Calculated properties

With GGA-PBEsol, we obtain for the (010) face of Sn3CuNi3 in Cm, #8 (8.1 Å thick film) a density of states N(E) averaged over approximately EF ± 0.2 eV of 0.630 states/eV per atom.
Calculations on the (001) surface of TaVB3 in Cmcm (9.1 Å film) with optB88-vdW (remark: doubtful: it includes the strain energy of another functional's geometry) yield a γ_surf of 3.29 J/m2.
Calculations on a silver dopant on a manganese site (next to 4 Al and 4 Mn) in AlCoMn2 in F-43m, #216 (dopant: Ag, 6.25%) with r2SCAN+rVV10 yield a total spin magnetic moment of the cell of 61.99 μ_B and a max. atomic spin moment ms of 3.683 μ_B.
Calculations on a slab cut parallel to the (100) plane of Co5Ta4 (approximately 12 Å thick, {110} in cubic notation, with rhodium replacing the outermost cobalt) with v2-sregTM yield a vacuum work function of 4.33 eV.
With GGA-PBEsol, we obtain for a tantalum dopant on a niobium site (next to 2 Hf, 10 Nb and 2 Ti) in Nb6TiHf in Cmmm, #65 (substitution level 1/24) a substitutional energy of 0.03 eV.
Calculations on Ga2SSe2 in Cm, #8 with GGA-PBEsol (remark: doubtful: it relaxed to a cell whose proportions differ from the given one's by over 8%) yield an atomic volume of 23.7 A^3/atom.
Calculations on Au5AgPd2Hf4 in I4mm, #107 with MACE-MPA-0 (machine-learned potential) yield an isotropic aggregate VS of 1.663 km s⁻¹ and a ΘD (elastic) of 212.3 K.
Calculations on Mn3PtNi4 in Cmmm with MACE-MPA-0 (machine-learned potential) yield a ΔHf of -0.12 eV per atom.
With HSE, we obtain for the (110) face of Zn4AgSr5 in P4/mmm, #123 (8.1 Å thick film) a vacuum work function of 2.66 eV.
Calculations on MnPbLi2Cl6 in R-3, #148 with PET-OMat-S (machine-learned potential) yield a shear modulus (VRH average) of 10.66 GPa, a VRH Young's modulus of 28.23 GPa, an elastic stiffness c11 of 43.09 GPa, an elastic stiffness c12 of 17.18 GPa, an elastic stiffness c13 of 18.97 GPa and an elastic stiffness c33 of 45.01 GPa.
Calculations on a neutral missing vanadium atom in vanadium monoxide in P4/nmm, #129 (calculated in a cell of 32 atoms) with GGA-PBEsol yield a density of states N(E) averaged over approximately EF ± 0.4 eV of 0.541 states/eV per atom, a spin polarisation near the Fermi level of 4.76 %, a total spin magnetic moment of the cell of 2.182 μ_B and a max. atomic spin moment ms of 1.564 μ_B.
With HISS, we obtain for the (110) face of Sn2Au2CuAg in Cmme, #67 (10.6 Å thick film) a computed bandgap of 0.00 eV.
Calculations on the (11-20) face of NiMnF6 in R-3, #148 (9.9 Å thick film) with r²SCAN yield a γ_surf of 1.15 J/m2.
With HSEsol, we obtain for the (001) face of Ag3TeS3 in P21/m, #11 (8.1 Å thick film) a computed bandgap of 0.00 eV.
With GGA-PBEsol, we obtain for the (001) face of NiTaB in Cmcm, #63 (7.6 Å thick film) (remark: doubtful) a density of states N(E) averaged over approximately EF ± 0.2 eV of 0.639 states/eV per atom.
Calculations on the (100) surface of RbHS in Cmcm (12.2 Å film) with GGA-PBEsol yield an electron affinity χ of 1.39 eV.